| Compound | Space group | System | Method | Remark | Work function Φ [eV] | measured |
|---|---|---|---|---|---|---|
| LiO2 | Pbca | (100) surface, 7.7 Å film | DFT (LDA) | - | 5.67 | - |
| LaIrZn(11-20) surface | #187 | 4.3-Å-thick slab | HSEsol | - | 2.95 | - |
| Sr2Ca2In2N(110) surface | #141 | 3.6-Å-thick slab | DFT (r2SCAN) | - | 2.31 | - |
| Heusler ScPd2Al(110) surface | #225 | 8.9-Å-thick slab | DFT (r2SCAN) | - | 3.99 | - |
| Sn3TeSe8 | - | P at the Se position (P_Se) (next to 3 Sn) in a sheet, 1 of 24 replaced | hybrid DFT (HSE06) | - | 5.93 | - |
| Ti3S(110) surface | #63 | 9.4-Å-thick slab | DFT (PBEsol) | - | 3.36 | - |
| Ag2H2F5(010) surface | #71 | 7.2-Å-thick slab | DFT (r2SCAN) | - | 7.24 | - |
| ZrCuGa(110) surface | #216 | 12.5-Å-thick slab | DFT (r2SCAN) | - | 3.95 | - |
| Sr2CaAu(010) surface | #62 | 5.2-Å-thick slab | HSE12s | - | 2.40 | - |
| SnB2O3F2 | #157 | two-dimensional crystal, 2-layer | rVV10 | doubtful | 10.40 | - |
| Mg2PtAg3O6 | - | (010) film, about 14 Å thick ({11-20} on the underlying hexagonal axes), with Ba for the outermost Mg | DFT (r2SCAN) | - | 2.60 | - |
| CoTe | #129 | two-dimensional crystal, 1-layer-thick film | r²SCAN+rVV10 | - | 4.24 | - |
| HfNb2Mo(110) surface | #123 | 4.6-Å-thick slab | DFT (r2SCAN) | - | 4.35 | - |
| LaSc2Al3(110) surface | #123 | 9.8-Å-thick slab | r²SCAN+SOC | - | 3.08 | - |
| TiNi2Al5 | - | (100) surface slab, ~8 Å thick, indexed on the ordered crystal's axes, outermost Al replaced by Ru | DFT (PBEsol) | - | 4.81 | - |
| Hf4Ru3Ir | I4/mmm | (100) surface, 11.4 Å film | DFT (PBEsol) | - | 4.46 | - |
| WPd3Cu2 | P4/mmm | (110) surface, 7.8 Å film | hybrid DFT (HSE06) | - | 4.61 | - |
| Al(0001) surface | #166 | 14.0-Å-thick slab | SCAN+rVV10 | - | 4.05 | Al (Fm-3m): work function = 4.1 eV (gate electrode metal) |
| CrP | - | (100) surface slab, ~9 Å thick, outermost Cr replaced by Mn | DFT (PBEsol) | - | 4.57 | - |
| Sn2AsTe(11-20) surface | #160 | 4.1-Å-thick slab | DFT (r2SCAN) | - | 4.75 | - |
| LaSi | - | (001) surface slab, with a thickness of about 12 Å | DFT (r2SCAN) | - | 3.22 | - |
| Ti2Te(001) surface | #139 | 13.1-Å-thick slab | r²SCAN+SOC | - | 3.98 | - |
| Co3CuAl4 | P2/m | (110) surface, 11.5 Å film | hybrid DFT (HSE06) | - | 4.53 | - |
| Ir3CuAl4 | P4/mmm | (110) surface, 10.5 Å film | hybrid DFT (HSE06) | - | 5.11 | - |